3rd TS of Ga-P scission in GaP wet etching (etchant H3PO4, water solvent, cluster model GaCl2(H2O)-PH2), 3 further explicit waters, etchant at 1 mol/L, a path on which the metal first binds the new group; at this point: Ga-P breaks; ωB97M-V/SMD//B3LYP-D4; WBI of the Ga–P bond to the leaving group 0.24; IAO net charge q(Ga) of the central atom 0.98 e; q_IAO(leaving P) 0.14 e
first intermediate in the aqueous oxidation of the Ga-P bond of Ga(OH)2(H2O)-PH2 (a cluster model of GaP) by HO2⁻, 3 further explicit waters, etchant at 1 mol/L, multistep oxidation; at this point: with the bond whole and no new group other than water on the metal after the oxidant has split; ωB97M-V/SMD//B3LYP-D4; WBI of the Ga–P bond to the leaving group 0.64; IAO net charge q(Ga) of the central atom 1.16 e; q_IAO(leaving P) 0.83 e
intermediate in the aqueous cleavage of the Ga-P bond of GaCl2(H2O)-PH2 (a cluster model of GaP) by acid hydrolysis with H3O⁺, 3 further explicit waters, etchant at 1 mol/L, hydrolysis; at this point: with the bond whole and no new group other than water on the metal; ωB97M-V/SMD//B3LYP-D4; WBI of the Ga–P bond to the leaving group 0.57; IAO net charge q(Ga) of the central atom 0.92 e; q_IAO(leaving P) 0.28 e